Simulation summary

We ran r²SCAN+U+rVV10 on triclinic MnLiH₄P₄O₁₄ (space group P1̄, no. 2) and found that its me* (DOS) is 17 m0, its conduction band effective density of states Nc at 300 K is 1.8e+21 cm⁻³, its energy offset of the next same-spin conduction band is 1.92 eV, its hole DOS effective mass is 20 m0, its 300 K effective density of valence-band states NV is 2.2e+21 cm⁻³ and its ΔE to next VB (same spin) is 0.45 eV.

When tetragonal BiYOS₂ (space group P4/nmm, no. 129) is calculated with r²SCAN+rVV10, the me* (DOS) is 0.97 m0, the conduction band effective density of states Nc at 300 K is 2.4e+19 cm⁻³, the spacing of the two lowest CBs is 0.00 eV, the effective mass (holes) is 0.17 m0, the hole DOS effective mass is 1.1 m0 and the 300 K effective density of valence-band states NV is 2.7e+19 cm⁻³.

When trigonal Au₃CsSe₂ (space group P3̄m1, no. 164) is calculated with r²SCAN+rVV10, the me* (DOS) is 0.73 m0, the conduction band effective density of states Nc at 300 K is 1.6e+19 cm⁻³, the spacing of the two lowest CBs is 0.72 eV, the effective mass (holes) is 0.59 m0, the hole DOS effective mass is 1.1 m0 and the 300 K effective density of valence-band states NV is 2.8e+19 cm⁻³.

When trigonal ScPbRbBr₆ (space group P3̄1c, no. 163) is calculated with r²SCAN+rVV10, the me* (DOS) is 29 m0, the conduction band effective density of states Nc at 300 K is 3.8e+21 cm⁻³, the spacing of the two lowest CBs is 0.00 eV, the effective mass (holes) is 8.9 m0, the hole DOS effective mass is 15 m0 and the 300 K effective density of valence-band states NV is 1.4e+21 cm⁻³.